- Be3CuO4 (Amm2), Cl substituting for O (next to 4 Be), 1 in 16: DFT-PBEsol (remark: doubtful: it includes the strain energy of another functional's geometry) substitution energy 1.83 eV
- WMoS3Se (R3m), As substituting for Se, under -1.5% of biaxial strain in the (0001) plane (on the ordered crystal's own axes), 1 in 4: SevenNet-l3i5 (machine-learned potential) (remark: doubtful: it includes the strain energy of another functional's geometry) substitution energy 0.88 eV